{"compound": "hexagonal La2O3", "space_group": "P-3m1", "system": "Ni on La's site, charge -2, spin 1/2, about C1 symmetry, nucleus: Ni with 3 O at 1.94 to 2.10 Å and 2 La at 3.00 to 3.02 Å, part of the defect and with the most spin", "method": "r2SCAN on HSE06 geometries", "remark": "transition-metal guests' couplings missed their lab check; much of the isotropic part may be the PAW potential's error; the orbital term is left out, and may be large", "isotropic ⁶¹Ni hyperfine coupling a [MHz]": 58.9}
{"compound": "rutile (TiO2)", "system": "substitutional nickel on the titanium site, charge -2, spin 1, about D2h symmetry, nucleus: Ni with 6 O at 2.04 to 2.05 Å, part of the defect and with the most spin", "method": "HSE", "remark": "transition-metal guests' couplings missed their lab check; much of the isotropic part may be the PAW potential's error; the orbital term is left out, and may be large", "isotropic ⁶¹Ni hyperfine coupling a [MHz]": 71.2}
{"compound": "diamond (C)", "system": "substitutional nickel impurity, charge -1, spin 3/2, about Td symmetry, nucleus: Ni with 4 C at 1.77 Å, part of the defect and with the most spin", "method": "PBEsol on HSE06 geometries", "remark": "transition-metal guests' couplings missed their lab check; much of the isotropic part may be the PAW potential's error; the orbital term is left out, and may be large", "isotropic ⁶¹Ni hyperfine coupling a [MHz]": 15.8}